Calculated properties

Within DFT-HSE06, the Sn–vacancy complex (Sn<sub>Ga</sub>–Vac<sub>O</sub>) in monoclinic Ga<sub>2</sub>O<sub>3</sub> is found to have a binding energy (positive if they attract) (Sn_Ga(+1) + v_O(0) → Sn_Ga–v_O(+1)) of 0.47 eV.
The F–F complex (F<sub>O</sub>–F<sub>O</sub>) in O<sub>4</sub>SiZr (#141) was studied in DFT-HSE06 (remark: the host may rearrange around F_O(-1)), where its binding energy (positive if they attract) (Fermi level at the host's own trapped electron's level) equals -0.47 eV.